Simulation summary

SnSbO$_4$ (space group I4$_1$md) by r2SCAN → mean Bader effective charge Q$_B$ of Sn 2.53 e, mean Bader effective charge Q$_B$ of Sb 2.56 e, mean Bader effective charge Q$_B$ of O -1.27 e
BaAlH4I (space group C2/m) by r2SCAN → mean Bader effective charge Q$_B$ of Ba 1.53 e, mean Bader effective charge Q$_B$ of Al 2.30 e, mean Bader effective charge Q$_B$ of H -0.77 e, mean Bader effective charge Q$_B$ of I -0.74 e
Ti-Ni-Rh compound Ti$_4$Ni$_3$Rh (space group R$\bar{3}$m) by r2SCAN → mean Bader effective charge Q$_B$ of Ti 1.34 e, mean Bader effective charge Q$_B$ of Ni -1.25 e, mean Bader effective charge Q$_B$ of Rh -1.62 e
Cs$_3$RbTe$_2$O$_6$ (space group P$\bar{3}$m1) by r²SCAN+rVV10 → mean Bader effective charge Q$_B$ of Cs 0.85 e, mean Bader effective charge Q$_B$ of Rb 0.88 e, mean Bader effective charge Q$_B$ of Te 2.10 e, mean Bader effective charge Q$_B$ of O -1.27 e
Mg5AuIn2 (space group Pbam) by r2SCAN → mean Bader effective charge Q$_B$ of Mg 1.46 e, mean Bader effective charge Q$_B$ of Au -2.79 e, mean Bader effective charge Q$_B$ of In -2.25 e
thallium bismuth neptunium sulfide (Tl$_3$BiNp$_2$S$_6$) (space group C2/m) by r²SCAN+rVV10 → mean Bader effective charge Q$_B$ of Tl 0.60 e, mean Bader effective charge Q$_B$ of Bi 1.35 e, mean Bader effective charge Q$_B$ of Np 1.87 e, mean Bader effective charge Q$_B$ of S -1.15 e
CaPd6In6 (space group Immm) by r2SCAN → mean Bader effective charge Q$_B$ of Ca 1.39 e, mean Bader effective charge Q$_B$ of Pd -0.59 e, mean Bader effective charge Q$_B$ of In 0.36 e
Sc-Mo compound ScMo$_5$ (space group C2/m) by r2SCAN → mean Bader effective charge Q$_B$ of Sc 1.33 e, mean Bader effective charge Q$_B$ of Mo -0.27 e
Pd2DySi2 (space group I4/mmm) by r2SCAN → mean Bader effective charge Q$_B$ of Dy 1.68 e, mean Bader effective charge Q$_B$ of Pd -0.83 e, mean Bader effective charge Q$_B$ of Si -0.01 e
Sn-Bi compound Sn$_3$Bi$_2$ (space group Immm) by r²SCAN+rVV10 → mean Bader effective charge Q$_B$ of Sn 0.08 e, mean Bader effective charge Q$_B$ of Bi -0.12 e
Pd-Al compound Pd$_6$Al (space group R$\bar{3}$m) by r2SCAN → mean Bader effective charge Q$_B$ of Pd -0.30 e, mean Bader effective charge Q$_B$ of Al 1.82 e
strontium calcium oxide (SrCa$_4$O$_5$) (space group C2/m) by r2SCAN → mean Bader effective charge Q$_B$ of Sr 1.51 e, mean Bader effective charge Q$_B$ of Ca 1.53 e, mean Bader effective charge Q$_B$ of O -1.52 e
CuF2 (space group P42/mnm) by r²SCAN+U → mean Bader effective charge Q$_B$ of Cu 1.47 e, mean Bader effective charge Q$_B$ of F -0.74 e
rubidium lithium lead oxide (Rb$_2$Li$_{14}$Pb$_3$O$_{14}$) (space group Immm) by r2SCAN → mean Bader effective charge Q$_B$ of Rb 0.83 e, mean Bader effective charge Q$_B$ of Li 0.88 e, mean Bader effective charge Q$_B$ of Pb 2.02 e, mean Bader effective charge Q$_B$ of O -1.43 e
Rh4Ir3Cu (space group C2/m) by r2SCAN → mean Bader effective charge Q$_B$ of Rh 0.03 e, mean Bader effective charge Q$_B$ of Ir -0.13 e, mean Bader effective charge Q$_B$ of Cu 0.27 e
AuLa3Te2 (space group C2/m) by r²SCAN+rVV10 → mean Bader effective charge Q$_B$ of La 1.54 e, mean Bader effective charge Q$_B$ of Au -1.83 e, mean Bader effective charge Q$_B$ of Te -1.40 e